Calculated properties

With G0W0@ωB97X-D3(BJ)//ωB97X-D3(BJ), we obtain for gaseous OsMe3 (name: trimethylosmium) (remark: not checked against measurements) an electron binding energy of occupied level 7, numbered downward from the highest with degenerate levels taken together of 13.8 eV, an electron binding energy of occupied level 8, numbered downward from the highest with degenerate levels taken together of 14.1 eV and an electron binding energy of occupied level 9, numbered downward from the highest with degenerate levels taken together of 21.7 eV.
Calculations on gaseous Ni(NMe2)2 (name: bis(dimethylamido)nickel) with G0W0@ωB97X-D3(BJ)//ωB97X-D3(BJ) (remark: not checked against measurements; a ground state's spin is unsure) yield an electron binding energy of occupied level 7, numbered downward from the highest with degenerate levels taken together of 10.0 eV, an electron binding energy of occupied level 8, numbered downward from the highest with degenerate levels taken together of 10.0 eV, an electron binding energy of occupied level 9, numbered downward from the highest with degenerate levels taken together of 10.7 eV, an electron binding energy of occupied level 10, numbered downward from the highest with degenerate levels taken together of 10.8 eV, an electron binding energy of occupied level 11, numbered downward from the highest with degenerate levels taken together of 11.0 eV and an electron binding energy of occupied level 12, numbered downward from the highest with degenerate levels taken together of 11.9 eV.
With G0W0@ωB97X-D3(BJ)//ωB97X-D3(BJ), we obtain for gaseous IrCp(vtms) (name: (cyclopentadienyl)(vinyltrimethylsilane)iridium) (remark: not checked against measurements) an electron binding energy of occupied level 7, numbered downward from the highest with degenerate levels taken together of 10.3 eV, an electron binding energy of occupied level 8, numbered downward from the highest with degenerate levels taken together of 10.6 eV, an electron binding energy of occupied level 9, numbered downward from the highest with degenerate levels taken together of 10.9 eV, an electron binding energy of occupied level 10, numbered downward from the highest with degenerate levels taken together of 11.4 eV, an electron binding energy of occupied level 11, numbered downward from the highest with degenerate levels taken together of 13.1 eV and an electron binding energy of occupied level 12, numbered downward from the highest with degenerate levels taken together of 13.3 eV.
With G0W0@ωB97X-D3(BJ)//ωB97X-D3(BJ), we obtain for gaseous CFBrI2 (name: bromofluorodiiodomethane) an electron binding energy of occupied level 7, numbered downward from the highest with degenerate levels taken together of 13.1 eV, an electron binding energy of occupied level 8, numbered downward from the highest with degenerate levels taken together of 13.3 eV, an electron binding energy of occupied level 9, numbered downward from the highest with degenerate levels taken together of 16.9 eV and an electron binding energy of occupied level 10, numbered downward from the highest with degenerate levels taken together of 17.4 eV.
With G0W0@ωB97X-D3(BJ)//ωB97X-D3(BJ), we obtain for gaseous LaCl2(NEtMe) (name: dichloro(ethylmethylamido)lanthanum) (remark: not checked against measurements) an electron binding energy of occupied level 7, numbered downward from the highest with degenerate levels taken together of 11.6 eV, an electron binding energy of occupied level 8, numbered downward from the highest with degenerate levels taken together of 12.8 eV, an electron binding energy of occupied level 9, numbered downward from the highest with degenerate levels taken together of 13.0 eV, an electron binding energy of occupied level 10, numbered downward from the highest with degenerate levels taken together of 13.8 eV, an electron binding energy of occupied level 11, numbered downward from the highest with degenerate levels taken together of 14.8 eV and an electron binding energy of occupied level 12, numbered downward from the highest with degenerate levels taken together of 15.3 eV.
With G0W0@ωB97X-D3(BJ)//ωB97X-D3(BJ), we obtain for gaseous ZrCl2(NH2) (name: amidodichlorozirconium) (remark: not checked against measurements) an electron binding energy of occupied level 7, numbered downward from the highest with degenerate levels taken together of 13.9 eV, an electron binding energy of occupied level 8, numbered downward from the highest with degenerate levels taken together of 16.9 eV, an electron binding energy of occupied level 9, numbered downward from the highest with degenerate levels taken together of 24.3 eV, an electron binding energy of occupied level 10, numbered downward from the highest with degenerate levels taken together of 26.4 eV, an electron binding energy of occupied level 11, numbered downward from the highest with degenerate levels taken together of 37.3 eV and an electron binding energy of occupied level 12, numbered downward from the highest with degenerate levels taken together of 37.9 eV.
With G0W0@ωB97X-D3(BJ)//ωB97X-D3(BJ), we obtain for gaseous CrO2(NEtMe)2 (name: bis(ethylmethylamido)dioxochromium) (remark: not checked against measurements) an electron binding energy of occupied level 7, numbered downward from the highest with degenerate levels taken together of 12.6 eV, an electron binding energy of occupied level 8, numbered downward from the highest with degenerate levels taken together of 12.6 eV, an electron binding energy of occupied level 9, numbered downward from the highest with degenerate levels taken together of 12.8 eV, an electron binding energy of occupied level 10, numbered downward from the highest with degenerate levels taken together of 13.3 eV, an electron binding energy of occupied level 11, numbered downward from the highest with degenerate levels taken together of 13.5 eV and an electron binding energy of occupied level 12, numbered downward from the highest with degenerate levels taken together of 13.8 eV.
With G0W0@ωB97X-D3(BJ)//ωB97X-D3(BJ), we obtain for gaseous Sb(SiMe3)2 (name: bis(trimethylsilyl)antimony) (remark: not checked against measurements) an electron binding energy of occupied level 7, numbered downward from the highest with degenerate levels taken together of 11.1 eV, an electron binding energy of occupied level 8, numbered downward from the highest with degenerate levels taken together of 13.6 eV, an electron binding energy of occupied level 9, numbered downward from the highest with degenerate levels taken together of 13.8 eV, an electron binding energy of occupied level 10, numbered downward from the highest with degenerate levels taken together of 14.0 eV, an electron binding energy of occupied level 11, numbered downward from the highest with degenerate levels taken together of 14.3 eV and an electron binding energy of occupied level 12, numbered downward from the highest with degenerate levels taken together of 14.6 eV.